Calculated properties

1. B4 Mo1 W1 [R-3m], R-3m ordering, 0% unlike pairs: PET-OMat-S (machine-learned potential) energy per atom referenced to the R-3m-ordered phase with 14% unlike pairs 1.357 meV/atom
2. Mg4 O7 Zn3 [R-3m], R-3m ordering, 43% unlike pairs: rigid-ion Morse (force field) energy per atom referenced to the R-3m-ordered phase with 14% unlike pairs -0.270 meV/atom